Computed values

## hydrogenated amorphous silicon carbonitride (SiCN:H) with 39% H (modelled as Si36N22C28H54), reaction Si-CH3 + NH3 → Si-NH2 + CH4 of one molecule with one Si-CH3 bond, at one 1.87 Å bond picked as typical, with the attacked Si bonded to 1 N and 3 C, and the leaving C to 3 H and 1 Si at angles of 105°, 113° and 116° to the bond, before the molecule comes
r²SCAN+rVV10 results
remark: the glass is a bond-switching model
Bader charge on the attacked Si atom: 2.89 e
leaving C Bader charge: -0.76 e

## amorphous SiC:H with a hydrogen content of 42 at.% (simulation cell Si$_{40}$C$_{44}$H$_{60}$), reaction Si-CH3 + HF → Si-F + CH4 of one molecule with one Si-CH3 bond, at one 1.88 Å bond picked as typical, with the attacked Si bonded to 1 H and 3 C, and the leaving C to 3 H and 1 Si at angles of 109°, 111° and 115° to the bond, in the product
r²SCAN+rVV10 results
remark: the glass is a bond-switching model
Bader charge on the attacked Si atom: 2.88 e
Bader charge on the F atom of the molecule: -0.87 e